Computed values

* intermetallic Fe3CoGa (space group R-3m): a learned potential, harmonic, on a structure that the potential relaxed and DFT didn't wavenumber of the lowest-lying q = 0 optical phonon computed with an ML potential (negative for an unstable mode) 111 1/cm, MLIP highest zone-center phonon frequency without the non-analytical correction 287 1/cm, lowest phonon frequency at cell-doubling wavevectors from a machine-learning potential (negative if imaginary) 56 1/cm, largest imaginary phonon frequency from a machine-learning potential (given as negative, 0 if none) 0 1/cm, highest phonon frequency from a machine-learned interatomic potential 306 1/cm, first moment of the normalised phonon DOS from a machine-learned potential 209 1/cm
* zinc beryllium oxide ZnBeO2 (space group Pna2_1): a learned potential, harmonic, on a structure that the potential relaxed and DFT didn't wavenumber of the lowest-lying q = 0 optical phonon computed with an ML potential (negative for an unstable mode) 133 1/cm, MLIP highest zone-center phonon frequency without the non-analytical correction 833 1/cm, lowest phonon frequency at cell-doubling wavevectors from a machine-learning potential (negative if imaginary) 100 1/cm, largest imaginary phonon frequency from a machine-learning potential (given as negative, 0 if none) 0 1/cm, highest phonon frequency from a machine-learned interatomic potential 958 1/cm, first moment of the normalised phonon DOS from a machine-learned potential 475 1/cm